Simulation summary

- bare W(110), reaction SiH3(NiPr2) → SiH2(NiPr2)* + H* (SiH3(NiPr2) = (diisopropylamino)silane) at a full inhibitor layer of aniline (bound by aniline → C6H6N* + ½ H2; 2.0 per nm²), 1.48 nm² cell, gas at 10 Pa: transition-state theory on r2SCAN+rVV10 (remark: not checked against measurements; with estimated vibrations) log10 of the prefactor of the reaction from the adsorbed state in s⁻¹ at 250 °C 13.1, log k (base 10, k in s⁻¹) for the surface reaction from the adsorbed state at 250 °C 12.7
- amorphous SiO2 surface with an OH density of 4.1 nm⁻², reaction O-[C3H9Si]* + Ru(EtCp)(dmpd) → O-Ru(EtCp)* + [C3H9Si]dmpd (Ru(EtCp)(dmpd) = (2,4-dimethylpentadienyl)(ethylcyclopentadienyl)ruthenium) at a full inhibitor layer of (dimethylamino)trimethylsilane (bound by SiMe3(NMe2) + H* → SiC3H9* + C2H7N; 2.8 per nm²), 1.45 nm² cell, gas at 10 Pa: transition-state theory on r2SCAN+rVV10 (remark: not checked against measurements; from a constrained structure, not a true saddle; one patch of a glass that a learned potential made; the slab has a lower form; with estimated vibrations) log10 of the prefactor of the reaction from the adsorbed state in s⁻¹ at 250 °C 13.4, log k (base 10, k in s⁻¹) for the surface reaction from the adsorbed state at 250 °C -24.6